h-boron nitride, C-H pair (C_B–H_i), at the measured lattice, charge +1, spin 1/2, about C3v symmetry, nucleus: B with 3 N at 1.44 to 1.47 Å, 2.37 Å from the atom with the most spin, mean of 3 alike
functional: HSE
remark: this charge is never the stable one; in a test radical the isotropic part was over 25% off the all-electron value
principal ¹¹B hyperfine value (smallest in size): -1.29 MHz
principal ¹¹B hyperfine value (middle in size): -2.98 MHz
principal ¹¹B hyperfine value (largest in size): -4.11 MHz
core-polarization part of the isotropic ¹¹B hyperfine coupling: -0.09 MHz